Calculated properties

With PET-MAD-S 1.6 (machine-learned potential), we obtain for the (11-20) surface plane of rhombohedral Si<sub>9</sub>C (R3m, no. 160) (7.4 Å thick film) a surface energy per unit area of 1.3 J/m^2.

Calculations on the (11-20) surface plane of rhombohedral MnZnTe<sub>2</sub> (R3m, no. 160) (4.3 Å thick film) with PET-OMat-S (machine-learned potential) (remark: not the ground state) yield a surface energy per unit area of 0.2 J/m^2.

Calculations on the (010) surface of Cd5Se2Te3 (Cm) (4.6 Å film) with PET-OMAD-S+D3(BJ) (machine-learned potential) yield a surface energy per unit area of 0.4 J/m^2.

With r2SCAN, we obtain for the (100) surface plane of monoclinic Pb<sub>7</sub>S<sub>6</sub>Se (C2/m, no. 12) (8.6 Å thick film) a surface energy per unit area of 0.4 J/m^2.